Computed values

Formula; Symmetry; Case; Method; Result
CaPt2Au4; I4/mmm; -; r2SCAN; DOS near EF (about ±0.2 eV) 0.381 states/eV per atom
Pb₄CdS₃Se₂; R3m, no. 160; (11-20) biaxial strain, ε = -0.75%; r2SCAN; "total energy per atom referenced to zero strain 0.876 meV atom⁻¹; average of the two in-plane principal stresses (tension taken as positive) -0.661 GPa"